First-principles data

Formula, Case, Functional, Remark, Result
gaseous TiF2(NMe2), name: (dimethylamido)difluorotitanium, CCSD(T)//ωB97X-D3(BJ), not checked against measurements; a ground state's spin is unsure, electron affinity (adiabatic) 0.41 eV; VDE of the anion 1.15 eV
gaseous Al(acac)2, name: bis(acetylacetonato)aluminium, ωB97M-V//ωB97X-D3(BJ), not checked against measurements; a ground state's spin is unsure; spin-contaminated, electron affinity (adiabatic) 1.10 eV; VDE of the anion 1.39 eV
gaseous Co(CO)(NO)(N2), name: carbonyl(dinitrogen)(nitrosyl)cobalt, B2GP-PLYP-D3(BJ)//ωB97X-D3(BJ), not checked against measurements; the double hybrid and the other functionals disagree, electron affinity (adiabatic) 0.57 eV
gaseous OCH3, name: methoxy radical, B2GP-PLYP-D3(BJ)//ωB97X-D3(BJ), -, electron affinity (adiabatic) 1.50 eV